Simulation summary

Crystal	Space group	Case	Method	Result
rhombohedral intermetallic BaIr	R$\bar{3}$m	-	r2SCAN	maximum local magnetic moment 0.50 μB; J$_s$ 0.13 T; absolute DOS spin polarization at E$_F$ 30 %; energy by which FM order is favored over the best competing order 26 meV per magnetic atom
orthorhombic titanium niobium boride TiNb$_2$B$_4$	Immm	(112) face	r2SCAN	electron work function 4.25 eV
Fe3Pd4	I4/mmm	-	r2SCAN	K$_0$ 179 GPa
cubic intermetallic CoNiGa$_2$	Fm$\bar{3}$m	(110) face	r2SCAN	E$_{surf}$ 1.39 J/m2
LaZnC	C2/m	-	r2SCAN	G 17 GPa; modulus of elasticity 46 GPa
orthorhombic yttrium thallium sulfide Y$_4$TlS$_2$	Cmcm	-	r2SCAN	volume 25.1 Å3/atom
monoclinic GeLa$_2$MgO$_6$	P2$_1$/c	-	HSE06	calculated minimum direct energy gap 6.09 eV; ρ 6.67 g/cm³; energy above the convex hull of competing phases 2 meV/atom
hexagonal Hf$_3$N$_2$Si	P6$_3$/mmc	(10$\bar{1}$1) face	r2SCAN	E$_{surf}$ 1.90 J/m2
orthorhombic CFe$_2$SiTh	Cmcm	-	r2SCAN+rVV10	G 92 GPa; modulus of elasticity 228 GPa
CaNbPd6	P4/mmm	-	r2SCAN	K$_0$ 147 GPa
monoclinic FeSbTe	P2$_1$/c	(001) face	r2SCAN	electron work function 4.67 eV
PbTiTeO6	P-31c	-	r2SCAN	ΔE$_f$ -1.93 eV per atom